DFT results

vacuum-separated HfO2 (101) slab containing 6 cation planes and constructed from the tetragonal structure (space group P42/nmc), indexed on a 3.6 × 3.6 × 5.2 Å cell, bare, doped with 2 Y for Hf and 1 O vacancy per 45 Å² cell, dopants in the second cation layer
functional: r2SCAN on r2SCAN+rVV10 geometries
remark: the same calculation in r2SCAN+rVV10 missed its lab check; the doped film is only metastable; the doped film is only metastable with the dopants in the middle
segregation energy of Y dopants from mid-film sites (negative if energetically favourable): -0.490 eV per Y